Computed values

* LaRh₂O₆ (P3̄1m, No. 162), (101̄0) biaxial strain, ε = +2.4%: MS0 magnetization M 0.33 μB/atom
* SnV₂S₅Te (P3m1, No. 156), (0001) biaxial strain, ε = +1.5%: rev-vdW-DF2 magnetization M 0.13 μB/atom
* RbCuMnTe₂ (I4̄m2, No. 119), uniaxial strain ∥ [001]: -2.4%: HSE12s magnetization M 1.00 μB/atom
* La₂MnZnAs₂S₂ (P4̄m2, No. 115), (100) biaxial strain, ε = +0.5%: DFT (r2SCAN) magnetization M 0.00 μB/atom
* K₂AgMnBr₆ (C2/m, No. 12), magnetic ordering: ferromagnetic: MGGAC magnetization M 0.40 μB/atom
* NiGeO3 (R32): DD-r2SCANH magnetization M 0.40 μB/atom
* RuCoSi (P4/nmm, No. 129), (001) biaxial strain, ε = -3%: DFT (PBEsol) magnetization M 0.21 μB/atom
* Pt₃Mn₄ (R3, No. 146): DFT (PBEsol) (remark: not the ground state) magnetization M 2.09 μB/atom